DFT results

DFT (PBEsol) run on BaSi2-type strontium digermanide, neutral germanium vacancy defect (Vac_Ge) (site 3 of 3), 24-atom cell, Ge-rich finished: defect formation energy = 1.32 eV